Au<sub>3</sub>Ag<sub>2</sub>In<sub>3</sub> (space group C2/m), substitutional Pb on the In site (next to 4 Ag and 6 Au), substituted fraction x = 1/9 / PBEsol / substitution energy 0.53 eV
AgIn5Te8 (space group P-42m), Cl substituting for Te (next to 3 In), 1 in 16 / MACE-MPA-0 (machine-learned potential) / substitution energy -0.48 eV